Simulation summary

According to transition-state theory on rev-vdW-DF2//r2SCAN+rVV10, the reaction O-Ni(C5H5)* + H2 → O-NiH* + CpH (co-reactant's ligand exchange; following O-H* + NiCp2 → O-Ni(C5H5)* + CpH; the grafted Ni is bonded to one O of the surface) on α-cristobalite SiO2(101) with single silanols (one OH per surface Si) at 4.9 per nm² (1.63 nm² cell) (remark: r2SCAN+rVV10 missed its lab check on barriers; a spin crossing wasn't calculated; the products lie above the transition state) has a log10 of the reaction rate per free site in s⁻¹ from the gas at 1 Torr and 100 °C of -4.1, a log10 of the reaction rate per free site in s⁻¹ from the gas at 1 Torr and 200 °C of -2.6, a log10 of the reaction rate per free site in s⁻¹ from the gas at 1 Torr and 300 °C of -1.6 and a log10 of the reaction rate per free site in s⁻¹ from the gas at 1 Torr and 400 °C of -0.9.
According to PBEsol, a lone Sb adatom at a square-microfaceted A step on Rh(111) has an E(step foot) − E(terrace) of -1.050 eV.